Calculated properties

With transition-state theory on ωB97M(2)//PBE0-D3(BJ), we obtain for the gas-phase reaction SbI3 + HF → SbFI2 + HI (remark: not checked against measurements; the barrier from the reactants' complex may be much higher) a log10 k_eff (s⁻¹) per molecule at 100 Pa co-reactant pressure and 200 °C of -5.0, a log10 k_eff (s⁻¹) per molecule at 100 Pa co-reactant pressure and 300 °C of -3.6 and a log10 k_eff (s⁻¹) per molecule at 100 Pa co-reactant pressure and 400 °C of -2.5.

With transition-state theory on r2SCAN-D4//PBE0-D3(BJ), we obtain for the gas-phase reaction SiPh(OMe)3 + NH3 → Si(NH2)(OMe)3 + C6H6 (remark: not checked against measurements; the barrier from the reactants' complex may be much higher) a log10 k_eff (s⁻¹) per molecule at 100 Pa co-reactant pressure and 200 °C of -17.3, a log10 k_eff (s⁻¹) per molecule at 100 Pa co-reactant pressure and 300 °C of -13.9 and a log10 k_eff (s⁻¹) per molecule at 100 Pa co-reactant pressure and 400 °C of -11.5.

With transition-state theory on ωB97M-V//PBE0-D3(BJ), we obtain for the gas-phase reaction PI3 + NH3 → PI2(NH2) + HI (remark: not checked against measurements; the barrier from the reactants' complex may be much higher) a log10 k_eff (s⁻¹) per molecule at 100 Pa co-reactant pressure and 200 °C of -0.8, a log10 k_eff (s⁻¹) per molecule at 100 Pa co-reactant pressure and 300 °C of -0.2 and a log10 k_eff (s⁻¹) per molecule at 100 Pa co-reactant pressure and 400 °C of 0.3.

Calculations on the gas-phase reaction NbH5 + NH3 → NbH4(NH2) + H2 with transition-state theory on r2SCAN-D4//ωB97M-V (remark: not checked against measurements; the reactants first form a complex; the barrier from the reactants' complex may be much higher; at the collision or kT/h limit) yield a log10 k_eff (s⁻¹) per molecule at 100 Pa co-reactant pressure and 200 °C of 7.0, a log10 k_eff (s⁻¹) per molecule at 100 Pa co-reactant pressure and 300 °C of 7.0 and a log10 k_eff (s⁻¹) per molecule at 100 Pa co-reactant pressure and 400 °C of 6.9.

With transition-state theory on CCSD(T)//PBE0-D3(BJ), we obtain for the gas-phase reaction ZrH4 + H2S → ZrH3(SH) + H2 (remark: not checked against measurements; the reactants first form a complex; the barrier from the reactants' complex may be much higher) a log10 k_eff (s⁻¹) per molecule at 100 Pa co-reactant pressure and 300 °C of 6.5 and a log10 k_eff (s⁻¹) per molecule at 100 Pa co-reactant pressure and 400 °C of 6.3.

Calculations on the gas-phase reaction Ta(OEt)5 + H2 → TaH(OEt)4 + EtOH with transition-state theory on PBE0-D3(BJ) (remark: not checked against measurements; the saddle lies below the separated products) yield a log10 k_eff (s⁻¹) per molecule at 100 Pa co-reactant pressure and 200 °C of -7.9, a log10 k_eff (s⁻¹) per molecule at 100 Pa co-reactant pressure and 300 °C of -5.9 and a log10 k_eff (s⁻¹) per molecule at 100 Pa co-reactant pressure and 400 °C of -4.5.

With transition-state theory on PBE0-D3(BJ), we obtain for the gas-phase reaction MoO2I2 + SiH4 → MoO2HI + SiH3I (remark: not checked against measurements) a log10 k_eff (s⁻¹) per molecule at 100 Pa co-reactant pressure and 200 °C of -8.2, a log10 k_eff (s⁻¹) per molecule at 100 Pa co-reactant pressure and 300 °C of -6.3 and a log10 k_eff (s⁻¹) per molecule at 100 Pa co-reactant pressure and 400 °C of -4.9.

With transition-state theory on ωB97M(2)//PBE0-D3(BJ), we obtain for the gas-phase reaction MoF4 + H2 → MoHF3 + HF (remark: not checked against measurements; oxidative addition wasn't searched) a log10 k_eff (s⁻¹) per molecule at 100 Pa co-reactant pressure and 200 °C of -9.6, a log10 k_eff (s⁻¹) per molecule at 100 Pa co-reactant pressure and 300 °C of -7.1 and a log10 k_eff (s⁻¹) per molecule at 100 Pa co-reactant pressure and 400 °C of -5.4.

Calculations on the gas-phase reaction InMe2(OiPr) + H2O → InMe(OH)(OiPr) + CH4 with transition-state theory on ωB97M(2)//PBE0-D3(BJ) (remark: not checked against measurements; the barrier from the reactants' complex may be much higher) yield a log10 k_eff (s⁻¹) per molecule at 100 Pa co-reactant pressure and 200 °C of -4.8, a log10 k_eff (s⁻¹) per molecule at 100 Pa co-reactant pressure and 300 °C of -3.6 and a log10 k_eff (s⁻¹) per molecule at 100 Pa co-reactant pressure and 400 °C of -2.7.

With transition-state theory on r2SCAN-D4//PBE0-D3(BJ), we obtain for the gas-phase reaction MoBr4 + SiH4 → MoHBr3 + SiH3Br (remark: not checked against measurements; oxidative addition wasn't searched) a log10 k_eff (s⁻¹) per molecule at 100 Pa co-reactant pressure and 200 °C of -7.1, a log10 k_eff (s⁻¹) per molecule at 100 Pa co-reactant pressure and 300 °C of -5.2 and a log10 k_eff (s⁻¹) per molecule at 100 Pa co-reactant pressure and 400 °C of -3.9.

Calculations on the gas-phase reaction TiBr4 + H2S → TiBr3(SH) + HBr with transition-state theory on ωB97M(2)//PBE0-D3(BJ) (remark: not checked against measurements; the barrier from the reactants' complex may be much higher) yield a log10 k_eff (s⁻¹) per molecule at 100 Pa co-reactant pressure and 200 °C of -7.6, a log10 k_eff (s⁻¹) per molecule at 100 Pa co-reactant pressure and 300 °C of -5.6 and a log10 k_eff (s⁻¹) per molecule at 100 Pa co-reactant pressure and 400 °C of -4.2.

With transition-state theory on PBE0-D3(BJ), we obtain for the gas-phase reaction Rh(iPr-amd)(C2H4)2 + H2 → RhH(C2H4)2 + HiPr-amd (iPr-amd: N,N'-diisopropylacetamidinato) (remark: not checked against measurements; the saddle lies below the separated products; oxidative addition wasn't searched) a log10 k_eff (s⁻¹) per molecule at 100 Pa co-reactant pressure and 200 °C of -3.1, a log10 k_eff (s⁻¹) per molecule at 100 Pa co-reactant pressure and 300 °C of -2.0 and a log10 k_eff (s⁻¹) per molecule at 100 Pa co-reactant pressure and 400 °C of -1.2.

With transition-state theory on r2SCAN-D4//PBE0-D3(BJ), we obtain for the gas-phase reaction La(iPr-fmd)3 + NH3 → La(NH2)(iPr-fmd)2 + HiPr-fmd (iPr-fmd: N,N'-diisopropylformamidinato) (remark: not checked against measurements; the saddle lies below the separated products; the barrier from the reactants' complex may be much higher) a log10 k_eff (s⁻¹) per molecule at 100 Pa co-reactant pressure and 200 °C of -1.0, a log10 k_eff (s⁻¹) per molecule at 100 Pa co-reactant pressure and 300 °C of 1.2 and a log10 k_eff (s⁻¹) per molecule at 100 Pa co-reactant pressure and 400 °C of 2.7.

Calculations on the gas-phase reaction Zr(OEt)4 + H2O → Zr(OH)(OEt)3 + EtOH with transition-state theory on r2SCAN-D4//PBE0-D3(BJ) (remark: not checked against measurements; the saddle lies below the separated products; the reactants first form a complex; the barrier from the reactants' complex may be much higher) yield a log10 k_eff (s⁻¹) per molecule at 100 Pa co-reactant pressure and 200 °C of 3.8, a log10 k_eff (s⁻¹) per molecule at 100 Pa co-reactant pressure and 300 °C of 3.5 and a log10 k_eff (s⁻¹) per molecule at 100 Pa co-reactant pressure and 400 °C of 3.3.

With transition-state theory on ωB97M(2)//PBE0-D3(BJ), we obtain for the gas-phase reaction MoOF3 + NH3 → MoOF2(NH2) + HF (remark: not checked against measurements; the saddle lies below the separated products; the barrier from the reactants' complex may be much higher) a log10 k_eff (s⁻¹) per molecule at 100 Pa co-reactant pressure and 200 °C of 0.1, a log10 k_eff (s⁻¹) per molecule at 100 Pa co-reactant pressure and 300 °C of 0.5 and a log10 k_eff (s⁻¹) per molecule at 100 Pa co-reactant pressure and 400 °C of 0.9.

Calculations on the gas-phase reaction SiH2(NMe2)2 + H2O → SiH2(NMe2)(OH) + HNMe2 with transition-state theory on ωB97M-V//PBE0-D3(BJ) (remark: not checked against measurements; the barrier from the reactants' complex may be much higher) yield a log10 k_eff (s⁻¹) per molecule at 100 Pa co-reactant pressure and 200 °C of -5.1, a log10 k_eff (s⁻¹) per molecule at 100 Pa co-reactant pressure and 300 °C of -3.9 and a log10 k_eff (s⁻¹) per molecule at 100 Pa co-reactant pressure and 400 °C of -2.9.

Calculations on the gas-phase reaction AlH3(NEtMe2) + H2O → AlH2(OH)(NEtMe2) + H2 with transition-state theory on CCSD(T)//PBE0-D3(BJ) (remark: not checked against measurements; the barrier from the reactants' complex may be much higher) yield a log10 k_eff (s⁻¹) per molecule at 100 Pa co-reactant pressure and 200 °C of -2.3, a log10 k_eff (s⁻¹) per molecule at 100 Pa co-reactant pressure and 300 °C of -1.5 and a log10 k_eff (s⁻¹) per molecule at 100 Pa co-reactant pressure and 400 °C of -0.9.

With transition-state theory on CCSD(T)//PBE0-D3(BJ), we obtain for the gas-phase reaction TaH5 + H2O → TaH4(OH) + H2 (remark: not checked against measurements; the reactants first form a complex; the barrier from the reactants' complex may be much higher) a log10 k_eff (s⁻¹) per molecule at 100 Pa co-reactant pressure and 300 °C of 6.6 and a log10 k_eff (s⁻¹) per molecule at 100 Pa co-reactant pressure and 400 °C of 6.0.

Calculations on the gas-phase reaction AsCl3 + NH3 → AsCl2(NH2) + HCl with transition-state theory on ωB97M(2)//PBE0-D3(BJ) (remark: not checked against measurements; the barrier from the reactants' complex may be much higher) yield a log10 k_eff (s⁻¹) per molecule at 100 Pa co-reactant pressure and 200 °C of -1.1, a log10 k_eff (s⁻¹) per molecule at 100 Pa co-reactant pressure and 300 °C of -0.4 and a log10 k_eff (s⁻¹) per molecule at 100 Pa co-reactant pressure and 400 °C of 0.1.

Calculations on the gas-phase reaction GeEt4 + HF → GeEt3F + C2H6 with transition-state theory on r2SCAN-D4//PBE0-D3(BJ) (remark: not checked against measurements; the barrier from the reactants' complex may be much higher) yield a log10 k_eff (s⁻¹) per molecule at 100 Pa co-reactant pressure and 200 °C of -10.4, a log10 k_eff (s⁻¹) per molecule at 100 Pa co-reactant pressure and 300 °C of -8.0 and a log10 k_eff (s⁻¹) per molecule at 100 Pa co-reactant pressure and 400 °C of -6.3.

Calculations on the gas-phase reaction PF3 + NH3 → PF2(NH2) + HF with transition-state theory on PBE0-D3(BJ) (remark: not checked against measurements; the barrier from the reactants' complex may be much higher) yield a log10 k_eff (s⁻¹) per molecule at 100 Pa co-reactant pressure and 200 °C of -8.3, a log10 k_eff (s⁻¹) per molecule at 100 Pa co-reactant pressure and 300 °C of -6.3 and a log10 k_eff (s⁻¹) per molecule at 100 Pa co-reactant pressure and 400 °C of -4.9.

With transition-state theory on PBE0-D3(BJ), we obtain for the gas-phase reaction SiMe3(NHSiMe3) + HF → SiMe3F + SiMe3(NH2) (remark: not checked against measurements; the barrier from the reactants' complex may be much higher) a log10 k_eff (s⁻¹) per molecule at 100 Pa co-reactant pressure and 200 °C of -2.7, a log10 k_eff (s⁻¹) per molecule at 100 Pa co-reactant pressure and 300 °C of -1.9 and a log10 k_eff (s⁻¹) per molecule at 100 Pa co-reactant pressure and 400 °C of -1.3.

Calculations on the gas-phase reaction WCp2H2 + HF → WCp2HF + H2 with transition-state theory on ωB97M(2)//PBE0-D3(BJ) (remark: not checked against measurements; the barrier from the reactants' complex may be much higher) yield a log10 k_eff (s⁻¹) per molecule at 100 Pa co-reactant pressure and 200 °C of -15.7, a log10 k_eff (s⁻¹) per molecule at 100 Pa co-reactant pressure and 300 °C of -12.4 and a log10 k_eff (s⁻¹) per molecule at 100 Pa co-reactant pressure and 400 °C of -10.0.

With transition-state theory on ωB97M-V//PBE0-D3(BJ), we obtain for the gas-phase reaction Mo(NEtMe)6 + H2O → Mo(NEtMe)5(OH) + HNEtMe (remark: not checked against measurements; the barrier from the reactants' complex may be much higher) a log10 k_eff (s⁻¹) per molecule at 100 Pa co-reactant pressure and 200 °C of -20.6, a log10 k_eff (s⁻¹) per molecule at 100 Pa co-reactant pressure and 300 °C of -16.8 and a log10 k_eff (s⁻¹) per molecule at 100 Pa co-reactant pressure and 400 °C of -14.2.